Calculations on the initial uptake of bis(cyclopentadienyl)ruthenium after the inhibitor aniline (100 Pa; a layer with a one-molecule gap in each cell wherever it stays) on bare Ru(0001) vs. a-SiO$_2$ (4.1 OH/nm²) (precursor pressure of 10 Pa) with transition-state theory on rev-vdW-DF2//r2SCAN+rVV10 (no better than guessing on published processes) (remark: this method missed its lab check on sticking probabilities; first steps on ideal surfaces, not a film's selectivity; one patch of a glass that a learned potential made; the slab has a lower form; this approach missed its lab check on selectivity; uptake on Ru(0001) may be too high) yield a log10 of the uptake rate on Ru(0001) over that on SiO2 (150 °C) of 18.1, a log10 of the uptake rate on Ru(0001) over that on SiO2 (250 °C) of 14.6 and a log10 of the uptake rate on Ru(0001) over that on SiO2 (350 °C) of 12.2.